HSE06 run on BaPdSn3 (I4mm) finished: D(E) averaged from about 0.2 eV below to about 0.2 eV above E_F = 0.284 states/eV per atom